First-principles data

Hf2AlSi2 (Immm) was studied in r²SCAN, where its K0 equals 148 GPa.

cyclodecasulfur (S) (C2/c) was studied in r²SCAN+rVV10, where its calculated energy gap equals 2.1 eV. Measurements on S (Fddd) find a band gap of 2.65 eV (298 K).